Computed values

According to r²SCAN+rVV10, a freestanding ZrO₂ membrane with (101) faces and 8 cation layers, derived from the polar oIII polymorph (Pca2_1) ([001] polar axis, 1 N per 37 Å² cell replacing O on the positive side, each paired with one H⁺ added to the negative side) (remark: not checked against measurements) has an ECN of cation layer 7 from the P+ surface of 6.4 and an ECN of cation layer 8 from the P+ surface of 5.0.
According to r²SCAN+rVV10, a freestanding Hf₀.₅Zr₀.₅O₂ membrane with (101) faces and 8 cation layers, derived from the polar oIII polymorph (Pca2_1) (spontaneous polarization along c, Hf and Zr on alternating atomic planes, 1 F⁻ per 37 Å² added at the positive surface with an equal number of O exchanged for F at the negative one) (remark: not checked against measurements) has an ECN of cation layer 7 from the P+ surface of 6.6 and an ECN of cation layer 8 from the P+ surface of 5.1.
According to r²SCAN+rVV10, a freestanding HfO₂ membrane with (110) faces and 8 cation layers, derived from the cubic Fm-3m polymorph (each surface carrying 3 added H₂O per 36 Å²) (remark: not checked against measurements; the film left that phase as it relaxed, and what it became depends on the search; some molecules are loosely bound and turn easily; sensitive to the arrangement of H) has an ECoN in cation layer 7 (numbered from the side with the higher vacuum level) of 6.6 and an ECoN in cation layer 8 (numbered from the side with the higher vacuum level) of 6.7.